r²SCAN+rVV10 gives C8H5N5 (P-1, No. 2) a valence-band separation E_v1 − E_v2 of 0.13 eV.
r²SCAN+rVV10 gives C3H11AlOSi (C2/c, No. 15) a valence-band separation E_v1 − E_v2 of 0.04 eV.
r²SCAN+rVV10 predicts that Te2Br (Pnma, No. 62) has a valence-band separation E_v1 − E_v2 of 0.00 eV.
r2SCAN meta-GGA gives Cu2HfSeS2 (C2/m, No. 12) a valence-band separation E_v1 − E_v2 of 0.01 eV.
r²SCAN+rVV10 gives KAu3SeS (P3m1, No. 156) a valence-band separation E_v1 − E_v2 of 0.00 eV.
r²SCAN+rVV10 predicts that Sr2CaPbBr8 (P2/m, No. 10) has a valence-band separation E_v1 − E_v2 of 0.46 eV.
r²SCAN+rVV10 gives C6H12O6 (P-1) a valence-band separation E_v1 − E_v2 of 0.06 eV.
r²SCAN+rVV10 predicts that K3TeS2 (P-62m) has a valence-band separation E_v1 − E_v2 of 0.00 eV.
r²SCAN+rVV10 predicts that C2H6P2S6 (P21/c, No. 14) has a valence-band separation E_v1 − E_v2 of 0.05 eV.
r²SCAN+rVV10 predicts that RbAuBr3 (C2/m, No. 12) has a valence-band separation E_v1 − E_v2 of 0.74 eV.
r2SCAN meta-GGA predicts that Li4CuH5 (R-3m, No. 166) has a valence-band separation E_v1 − E_v2 of 1.29 eV.
r2SCAN meta-GGA predicts that CaNb2O6 (Pbam, No. 55) has a valence-band separation E_v1 − E_v2 of 0.01 eV.
r²SCAN+rVV10 predicts that Ba3ZrS5 (I4/mcm, No. 140) has a valence-band separation E_v1 − E_v2 of 0.10 eV.
r2SCAN meta-GGA predicts that Cs2SrPa2O7 (I4/mmm, No. 139) has a valence-band separation E_v1 − E_v2 of 0.07 eV.
r2SCAN meta-GGA predicts that TlH2PO3Se (Cm, No. 8) has a valence-band separation E_v1 − E_v2 of 0.41 eV.
r2SCAN meta-GGA predicts that Na4Pm3TbS8 (R-3m, No. 166) has a valence-band separation E_v1 − E_v2 of 0.00 eV.
r²SCAN+rVV10 predicts that ordered AgTe0.5S1.5 (Cmc21, No. 36) has a valence-band separation E_v1 − E_v2 of 0.00 eV.
r2SCAN meta-GGA predicts that RbGe3TaO9 (P-6c2, No. 188) has a valence-band separation E_v1 − E_v2 of 0.01 eV.
r2SCAN meta-GGA predicts that Ag3VS4 (C2/c, No. 15) has a valence-band separation E_v1 − E_v2 of 0.16 eV.
r²SCAN+rVV10 predicts that K2Mg2InCl7 (I4/mmm) has a valence-band separation E_v1 − E_v2 of 0.71 eV.
r2SCAN meta-GGA predicts that Rb2BaH4 (I-42d, No. 122) has a valence-band separation E_v1 − E_v2 of 0.00 eV.
r²SCAN+rVV10 predicts that C6H13NO4 (P2/c, No. 13) has a valence-band separation E_v1 − E_v2 of 0.28 eV.
r²SCAN+rVV10 predicts that Na3Tm2ScTe6 (C2/m, No. 12) has a valence-band separation E_v1 − E_v2 of 0.00 eV.
r²SCAN+rVV10 gives C12H15Cl2NO2S (Cc) a valence-band separation E_v1 − E_v2 of 0.00 eV.
r2SCAN meta-GGA gives Y2Si9B36C (Cm, No. 8) a valence-band separation E_v1 − E_v2 of 0.28 eV.
r²SCAN+rVV10 predicts that Na2SrThBr8 (P2/m) has a valence-band separation E_v1 − E_v2 of 0.11 eV.
r2SCAN meta-GGA gives TlBa2LaF8 (I-4m2) a valence-band separation E_v1 − E_v2 of 1.78 eV.
r2SCAN meta-GGA gives TbBi2O4Br (P4/mmm, No. 123) a valence-band separation E_v1 − E_v2 of 0.68 eV.
r²SCAN+rVV10 gives Rb5CuP2 (R-3m, No. 166) a valence-band separation E_v1 − E_v2 of 0.22 eV.
r²SCAN+rVV10 predicts that PbAcCuS3 (P21/m, No. 11) has a valence-band separation E_v1 − E_v2 of 0.01 eV.
r²SCAN+rVV10 gives C5H9N3O (P21/c, No. 14) a valence-band separation E_v1 − E_v2 of 0.00 eV.
r2SCAN meta-GGA predicts that LiCa2NS (P4/mmm, No. 123) has a valence-band separation E_v1 − E_v2 of 0.00 eV.